Computed values

DFT-r2SCAN gives TiMnBa₂O₆ (space group No. 160) an enthalpy of formation of -3.0 eV atom⁻¹. r2SCAN+rVV10 predicts that NbSiSe₄Br₄ (space group No. 1) (spin polarisation off) has an enthalpy of formation of -0.7 eV atom⁻¹.